DFT results

IL-type (ilmenite) CaTiO3, R-3 structure at its equilibrium lattice parameters | HSE06 on r2SCAN+rVV10 geometries (remark: not checked against measurements; the ilmenite-type cell's phonons weren't tested) | calculated band gap 5.48 eV
wurtzite ZnO with Ga on 8.33% of the cation sites and compensating vacancies on 4.17% of the cation sites, stress-free, one quasi-random Zn42Ga4O48 cell | r2SCAN (remark: the same calculation in HSE06 missed its lab check) | calculated band gap (counting any defect levels) 1.07 eV
(Sc, Nb) co-doped monoclinic ZrO2 (P21/c) with 12.5% Sc and 12.5% Nb on the cation sites, unstressed, disorder represented by a single Zr24Sc4Nb4O64 quasirandom cell | HSE06 (remark: not checked against measurements) | calculated band gap (counting any defect levels) 4.46 eV
(Lu, Nb) co-doped monoclinic HfO2 (P21/c) with 12.5% Lu and 12.5% Nb on the cation sites, unstressed, disorder represented by a single Hf24Lu4Nb4O64 quasirandom cell | r2SCAN+rVV10 (remark: not checked against measurements) | calculated band gap (counting any defect levels) 3.17 eV
planar-constrained hexagonal h-Al0.75Sc0.25N with 16.7% of the cations replaced by Ga, in-plane lattice fixed to that of wurtzite (0001) at -1% biaxial strain, one Al28Sc12Ga8N48 special quasirandom structure | r2SCAN+rVV10 (remark: the same calculation in HSE06 missed its lab check) | calculated band gap (counting any defect levels) 2.28 eV
polar orthorhombic (Pca21) Hf0.5Zr0.5O2 with Ti on 6.25% of the cation sites, (111) film at +2% biaxial strain, one quasi-random Hf15Zr15Ti2O64 cell | PBEsol (remark: not checked against measurements) | calculated band gap (counting any defect levels) 3.00 eV
bulk crystalline GaN with a wurtzite lattice, equilibrium lattice at zero stress | HSE06 on r2SCAN+rVV10 geometries (remark: not checked against measurements) | calculated band gap 3.25 eV
Sc-doped wurtzite AlN with Sc on 50% of cation sites, filling adjacent (0001) planes one after another, unstrained Al24Sc24N48 supercell | HSE06 (remark: this method missed its lab check) | calculated band gap (counting any defect levels) 4.45 eV
zinc blende Al0.75Sc0.25N with Ti on 12.5% of the cation sites and compensating vacancies on 4.17% of the cation sites, stress-free, one quasi-random Al28Sc12Ti6N48 cell | HSE06 on r2SCAN+rVV10 geometries (remark: this method missed its lab check) | calculated band gap (counting any defect levels) 2.77 eV
wurtzite GaN alloyed with Ca and Zr at 8.33% and 8.33% of the cation sites, respectively, unstressed, disorder represented by a single Ga40Ca4Zr4N48 quasirandom cell | HSE06 on r2SCAN+rVV10 geometries (remark: this method missed its lab check) | calculated band gap (counting any defect levels) 2.95 eV
monoclinic (P21/c) HfO2 with Ba on 3.12% of the cation sites and compensating vacancies on 1.56% of the O sites, clamped to the polar phase's (111) plane at 0% biaxial strain, in its own lowest orientation, one quasi-random Hf31BaO63 cell | HSE06 on r2SCAN+rVV10 geometries (remark: not checked against measurements; the monoclinic phase is strongly distorted) | calculated band gap (counting any defect levels) 5.54 eV
polar orthorhombic (Pca21) ZrO2 with Y on 6.25% of the cation sites and Nb on 6.25% of the cation sites, (001) film, in-plane biaxial strain -2%, a single quasi-random Zr28Y2Nb2O64 configuration, best (lowest) unconstrained path found for reversing P in 32 f.u. | HSE06 on r2SCAN+rVV10 geometries | calculated band gap (at the transition state) 4.73 eV
polar orthorhombic (Pca21) ZrO2 with Zn on 9.38% of the cation sites and compensating vacancies on 4.69% of the O sites, stress-free, one quasi-random Zr29Zn3O61 cell, lowest unconstrained path found for polarization reversal in 32 formula units | HSE06 on r2SCAN+rVV10 geometries | calculated band gap (at the transition state) 4.87 eV
co-substituted orthorhombic HfO2 (space group Pbcn, No. 60) with cation-site occupancies of 6.25% La and 6.25% Sc and 3.12% of the O sublattice unoccupied to balance the charge, unstressed, disorder represented by a single Hf28La2Sc2O62 quasirandom cell | HSE06 on r2SCAN+rVV10 geometries (remark: not checked against measurements) | calculated band gap (counting any defect levels) 5.01 eV
wurtzite ZnO doped with 50% Mg on the cation sites, (0001) thin film, in-plane biaxial strain +1%, one Zn24Mg24O48 quasirandom supercell, homogeneous ferroelectric switching along the path through the planar h-BN-like configuration | HSE06 on r2SCAN+rVV10 geometries | calculated band gap (at the transition state) 3.97 eV
wurtzite AlN alloyed with Mg and Ta at 16.7% and 8.33% of the cation sites, respectively, (0001) thin film, in-plane biaxial strain -3%, one Al36Mg8Ta4N48 quasirandom supercell, homogeneous ferroelectric switching along the path through the planar h-BN-like configuration | HSE06 on r2SCAN+rVV10 geometries | calculated band gap (at the transition state) 1.59 eV
bilayer of PtSSe (S-Pt-Se from the bottom) on H-MoTe2 in AbA BaC stacking, stacking order: bottom → top, anions: uppercase, in-plane lattices: strained to match | rev-vdW-DF2 with spin-orbit coupling (remark: not checked against measurements) | calculated band gap 0.32 eV
12.5% Ge-substituted polar orthorhombic ZrO2 (Pca21) with layer-by-layer dopant filling of adjacent cation planes normal to a, unstrained Zr28Ge4O64 supercell | HSE06 on r2SCAN+rVV10 geometries (remark: not checked against measurements) | calculated band gap (counting any defect levels) 5.10 eV
tetragonal (P42/nmc) phase of Hf0.5Zr0.5O2 doped with Ba on 3.12% of cation sites, with 1.56% of the O sites vacant for charge compensation, film constrained in plane to the (001) net of the polar phase, biaxially strained by +2%, own lowest-energy orientation, alloy modeled by one Zr16Hf15BaO63 SQS | HSE06 on r2SCAN+rVV10 geometries (remark: not checked against measurements; the tetragonal cell is distorted, and is tetragonal only on average) | calculated band gap (counting any defect levels) 5.75 eV
aluminum-doped HfO2, monoclinic P21/c polymorph, 6.25% cation-site substitution, 1.56% of O sites vacant as compensation, unstressed, disorder represented by a single Hf30Al2O63 quasirandom cell | HSE06 on r2SCAN+rVV10 geometries (remark: not checked against measurements) | calculated band gap (counting any defect levels) 5.66 eV
Ruddlesden-Popper Ba2ZrO4, (001) film at 0% biaxial strain, space group P42/ncm | PBEsol (remark: not checked against measurements; functionals give different space groups) | calculated band gap 3.02 eV
polar orthorhombic (Pca21) ZrO2 with Mg on 3.12% of the cation sites and compensating vacancies on 1.56% of the O sites, (001) film at 0% biaxial strain, one quasi-random Zr31MgO63 cell, uniform polarization reversal through the tetragonal structure | HSE06 on r2SCAN+rVV10 geometries | calculated band gap (at the transition state) 5.49 eV
wurtzite GaN with Li on 2.08% of the cation sites and Hf on 4.17% of the cation sites, stress-free, one quasi-random Ga45Hf2LiN48 cell | HSE06 (remark: this method missed its lab check) | calculated band gap (counting any defect levels) 2.78 eV
Gd/Sc co-doped HfO2 (6.25/6.25 cat.%, antipolar o-phase, Pbca) with 3.12% of its O sites vacant for charge balance, unstressed, disorder represented by a single Hf28Gd2Sc2O62 quasirandom cell | HSE06 on r2SCAN+rVV10 geometries (remark: not checked against measurements; 4f levels left out) | calculated band gap (counting any defect levels) 5.59 eV